[r²SCAN] near-interface Si_Ga plus H in an a-HfO2/a-InGa3Zn2O8 stack, 3.0 Å into the amorphous InGa3Zn2O8 from interface 1 (remark: one site in one model; shallow levels aren't counted): stable charge across the gap of amorphous InGa3Zn2O8 = 2 e